DFT results

## Cr4AgZnTe8 (space group F-43m)
r2SCAN results
bulk modulus: 56 GPa

## SbAs7O12 (space group P1, triclinic)
SevenNet-0+D3(BJ) (machine-learned potential) results
bulk modulus: 17 GPa

## W2MoCo3 (space group Pmm2, orthorhombic)
PET-OMat-S (machine-learned potential) results
bulk modulus: 250 GPa

## Hf4AgIn3 (space group I4/mmm)
PET-OMat-S (machine-learned potential) results
bulk modulus: 100 GPa

## Cr5Rh (space group P4/mmm)
PBEsol results
remark: doubtful
bulk modulus: 219 GPa

## Ru3Cu7 (space group Cm, monoclinic)
SevenNet-l3i5 (machine-learned potential) results
bulk modulus: 160 GPa

## YRu (space group Pm-3m, cubic)
PET-OMAD-S (machine-learned potential) results
bulk modulus: 111 GPa

## ScHf3C2O2 (space group P3m1, trigonal)
MACE-MPA-0 (machine-learned potential) results
bulk modulus: 186 GPa

## In5CN4 (space group I4/m)
PET-OMAD-S (machine-learned potential) results
bulk modulus: 163 GPa

## Hf6MoCu (space group Pmmm, orthorhombic)
r2SCAN results
bulk modulus: 118 GPa

## Li2CdSiS2Se2 (space group C2, monoclinic)
r2SCAN results
bulk modulus: 42 GPa

## Hg2Zn5S5Se2 (space group R3m, rhombohedral)
PET-OMat-S (machine-learned potential) results
bulk modulus: 58 GPa

## In2Al3As4Sb (space group Imm2, orthorhombic), at the lattice parameters of Ga2Al3As4Sb
r2SCAN results
bulk modulus: 92 GPa

## SnSb3 (space group I4/mmm, tetragonal)
PBEsol results
bulk modulus: 62 GPa

## BaZn2Si (space group Cmcm, orthorhombic)
PET-OMat-S (machine-learned potential) results
bulk modulus: 39 GPa

## Y2Sc2O (space group P4/mmm, tetragonal)
MACE-MPA-0 (machine-learned potential) results
bulk modulus: 75 GPa

## HfTiSb (space group P-62m, hexagonal)
PET-OMAD-S (machine-learned potential) results
bulk modulus: 123 GPa

## TiRu2Pt (space group P4/mmm)
PET-OMat-S (machine-learned potential) results
bulk modulus: 238 GPa

## IrPd2 (space group I4/mmm, tetragonal), at the lattice parameters of CoPd2
PET-OMat-S (machine-learned potential) results
bulk modulus: 301 GPa

## CsNa2Bi (space group R-3m, rhombohedral)
PBEsol results
bulk modulus: 9 GPa

## ZrSb (space group P213)
HSE03 results
bulk modulus: 114 GPa

## Hf2Co (space group I4/mcm)
r2SCAN results
bulk modulus: 141 GPa

## Ti4InC2O (space group P-6m2, hexagonal)
PBEsol results
bulk modulus: 177 GPa

## Co4PtFe (space group Pmm2)
SevenNet-0 (machine-learned potential) results
bulk modulus: 255 GPa

## RbZnInCl6 (space group P312, trigonal)
SevenNet-0 (machine-learned potential) results
bulk modulus: 15 GPa

## Mg5Cd (space group Amm2, orthorhombic)
r2SCAN results
bulk modulus: 43 GPa

## TaHg3 (space group P-6m2, hexagonal), at the lattice parameters of TaAu3
HSE06 results
bulk modulus: 219 GPa

## PbAl2HfO6 (space group Amm2)
SevenNet-l3i5 (machine-learned potential) results
bulk modulus: 140 GPa

## V3IrN (space group Pm-3m, cubic)
BEEF-vdW results
bulk modulus: 259 GPa

## VCrB2 (space group Cm, monoclinic)
SevenNet-0 (machine-learned potential) results
bulk modulus: 289 GPa

## CsBiTe2 (space group R3m, rhombohedral)
r2SCAN results
bulk modulus: 26 GPa

## Ga2TeS (space group R3m, rhombohedral)
rev-vdW-DF2 results
bulk modulus: 28 GPa